DFT results

Within RPBE//r2SCAN+rVV10, the reaction O-GaEt2* + H2O2 → O-GaEt(OOH)* + C2H6 (co-reactant's ligand exchange; following O-H* + GaEt3 → O-GaEt2* + C2H6; the grafted Ga is bonded to one O and one OH of the surface) on α-cristobalite SiO2(101) with 4.9 single silanols per nm² (1.63 nm² cell) (remark: not checked against measurements) is found to have an overall reaction energy ΔE (isolated reactants → isolated products) of -0.99 eV, a final-state energy with the by-product desorbed, referenced to the isolated reactants (best site found) of -1.29 eV, an energy of the adsorbed products relative to the separated reactants, prior to desorption of -0.56 eV and an energy required to desorb the gaseous product of -0.42 eV.
tetragonal (P4mm) PbZr0.5Ti0.5O3(001) sandwiched between short-circuited Pd(001) electrodes (16 cation planes thick, ending in (Zr,Ti)O2 below and PbO above, ordered alloy, fcc Pd strained to fit the film, single domain, polarized away from the top interface) was studied in RPBE on r2SCAN+rVV10 geometries (remark: the same calculation in HSE06 missed its lab check; an interface reacted), where its electron barrier Φ_e at the interface with negative bound polarization charge equals 1.59 eV, its electron SBH at the interface on the head side of the polarization vector equals 0.41 eV, its hole barrier height for polarization directed away from the interface equals 0.91 eV and its Schottky barrier for holes Φ_Bp (P toward the contact) equals 2.09 eV.
An aluminum–aluminum defect pair (Al_Hf–Al_Hf) in monoclinic hafnia (space group P2_1/c) (net magnetization 1 μB (q = -1), 0 μB (q = -2), metastable geometry for q = -1) was studied in DD-r2SCAN (remark: one charge is never the lowest (negative U); such values missed their lab check), where its vertical PL energy, conduction band electron captured by the defect at q = -1 equals 3.50 eV.
Within r2SCAN, Pt on Si's site next to interstitial O in diamond cubic Si (space group Fd-3m) (net spin 1 μB at charge +1 and 0 μB at charge 0) (remark: one charge would lose its carrier to a band) is found to have a configuration coordinate displacement ΔQ for the +1/0 transition of 1.50 amu^½ Å and a peak atomic displacement for the +1/0 charge-state pair of 0.09 angstrom.
a Si vacancy with added 2 H near the interface of nitrided SiO2 on 4H-SiC(11-20) (2.2 Å into the 4H-SiC from interface 1) was studied in HSE06 (remark: one site in one model; one charge is only metastable; the passivant doesn't stay bonded at the defect; the defect moves or rebonds away from this site; includes a wider rearrangement of the stack; its rebonding leaves an atom further out short of a bond; its depth differs with its charge; this method missed its lab check), where its Fermi level above the 4H-SiC VBM at which charge states +4 and +2 have equal formation energy equals -0.22 eV and its Fermi level above the 4H-SiC VBM at which charge states +3 and +2 have equal formation energy equals -1.08 eV.
Within rev-vdW-DF2, MoOBr adsorbed on the Si-terminated Mo3Si(110) surface precovered with 17.7 Si atoms/nm² (A = 1.35 nm²) (remark: the surface itself rearranges; the search may have missed a lower arrangement of the layer) is found to have a d_min(Mo–Si), adsorbate Mo to surface Si of 2.43 angstrom, a d_min(O–Si), adsorbate O to surface Si of 1.65 angstrom, a d(Mo–Br) in the adsorbate of 2.48 angstrom and a d(Mo–O) in the adsorbate of 1.97 angstrom.
Within rev-vdW-DF2, adsorbed SiH2I on the Si-terminated tetragonal-phase WSi2(112) slab with a preadsorbed CH3 coverage of 4.8 nm⁻² (A = 1.24 nm²) (remark: the surface itself rearranges) is found to have a net charge of the adsorbed species by Bader analysis of -0.44 e, a ΔΦ_ads of 0.37 eV and a highest adsorbate normal-mode frequency (harmonic approximation) of 2036 cm^-1.
Within RPBE+D4, As substituted for Si at the coincidence interface of bilayer graphene on Pnma NiSi(010) (one solute atom per 1.13 nm², matched at 4:21 surface cells, rotated by 12.6°, graphene strained by 2.4% and 1%) (remark: the same calculation in r2SCAN missed its lab check; an idealized interface, with no sites tried inside the graphene) is found to have a change in ideal work of separation per segregant atom, Rice-Wang thermodynamic model, segregant on the NiSi fracture surface (negative if embrittling) of 0.08 eV.
Within r2SCAN+rVV10, one NH3 molecule in borosilicate glass with a 4:15 molar ratio of boron to silicon (model composition Si30B8O72) (static, min.-energy site, 1 cell, d(center–nearest atom) = 2.19 Å in pristine glass, min. contact d(N···B) = 1.67 Å) (remark: the glass is a bond-switching model) is found to have a harmonic vibrational frequency of the guest's highest mode with the glass atoms frozen of 3490 cm^-1, a 2nd highest harmonic eigenfrequency of the guest with the glass immobilised of 3470 cm^-1, a 3rd largest harmonic wavenumber of the guest species with the host immobilized of 3380 cm^-1, a 4th highest guest harmonic frequency in the frozen-host approximation of 1630 cm^-1, a 5th highest guest harmonic frequency in the frozen-host approximation of 1620 cm^-1 and a 6th highest guest harmonic frequency in the frozen-host approximation of 1350 cm^-1.
Within r2SCAN, zirconium nitride (space group Fm-3m) (pulled along [111] under a steady isostatic pressure of 4 GPa, otherwise free to deform, stress and strain zeroed after pressurization) (remark: past the first instability in r2SCAN) is found to have a deformation enthalpy at 22.5% elongation of 574.1 meV per atom, a deformation enthalpy at 25% elongation of 699.0 meV per atom, a deformation enthalpy at 27.5% elongation of 833.4 meV per atom, a deformation enthalpy at 30% elongation of 976.0 meV per atom, a deformation enthalpy at 32.5% elongation of 1125.9 meV per atom and a deformation enthalpy at 35% elongation of 1282.3 meV per atom.
An O atom (bonded to 4 Hf at 2.08 to 2.29 Å; 2.5 Å from the defect's centre; 2.5 Å into the monoclinic HfO2 from the interface) at an O vacancy (charge 0; 3.4 Å into the monoclinic HfO2 from the interface) in a stack of HfO2 (monoclinic, (001) orientation) on SiO2 (amorphous) was studied in HSE06 ΔSCF (remark: atoms' shifts narrowly missed their lab check; one small model of the interface), where its ΔBE (O 1s, same atom, with defect minus without) equals 0.06 eV.
Ca on Ga's site near the interface of Si3N4 on the polar faces of GaN (3.0 Å into the GaN from interface 1, the Ga face, (0001), of GaN against Si3N4) was studied in TASK (remark: one site in one model; the same calculation in HSE06 missed its lab check), where its defect transition level (0/-1) above E_V of GaN equals 0.33 eV.
the gas-phase protolysis MoHCp(CO)3 + CH3OH → MoH(CH3O)(CO)3 + CpH was studied in transition-state theory with Eckart tunneling on ωB97M-V//ωB97X-D3(BJ) (ωB97X-V for some structures) (remark: this method missed its lab check on rates), where its decadic logarithm of the fraction of reactive collisions in the infinite-pressure limit at 100 °C equals -27.3, its decadic logarithm of the fraction of reactive collisions in the infinite-pressure limit at 200 °C equals -22.6, its decadic logarithm of the fraction of reactive collisions in the infinite-pressure limit at 300 °C equals -19.5 and its decadic logarithm of the fraction of reactive collisions in the infinite-pressure limit at 400 °C equals -17.3.
Zr solute at the (21-31) twin boundary in hexagonal close-packed Ru (Ru substitutional site, 0.2 Å off the boundary plane, 1 solute/0.93 nm²) was studied in r2SCAN (remark: this method missed its lab check), where its solute segregation energy, referenced to a substitutional site in bulk Ru (negative values favour segregation) equals -0.99 eV.
Within r2SCAN, magnesium aluminate (space group Fd-3m) (spinel, uniaxial-stress tension along [111]) is found to have an interatomic distance of the most elongated Mg-O neighbor pair at 0% strain in tension of 1.938 angstrom, an interatomic distance of the most elongated Mg-O neighbor pair at 1% strain in tension of 1.951 angstrom, an interatomic distance of the most elongated Mg-O neighbor pair at 2.5% strain in tension of 1.972 angstrom, an interatomic distance of the most elongated Mg-O neighbor pair at 5% strain in tension of 2.013 angstrom, an interatomic distance of the most elongated Mg-O neighbor pair at 7.5% strain in tension of 2.059 angstrom and an interatomic distance of the most elongated Mg-O neighbor pair at 10% strain in tension of 2.120 angstrom.
Within r2SCAN on HSE06 geometries, a lithium–tin defect pair (Li_Ga–Sn_Ga) in β-gallium(III) oxide (charge +1, spin 1, on the Ga site with 4 O at a mean 1.84 Å and the Ga site with 6 O at a mean 2.00 Å, about Cs symmetry, nucleus: Ga with 6 O at 1.93 to 2.07 Å, 2.01 Å from the atom with the most spin, mean of 2 alike) (remark: the isotropic part lacks core polarization; in a test radical the isotropic part was over 25% off the all-electron value) is found to have a ⁶⁹Ga isotropic hyperfine coupling of -29.7 MHz and a b(⁶⁹Ga) (axial hf term, A∥ = a + 2b) of -0.35 MHz.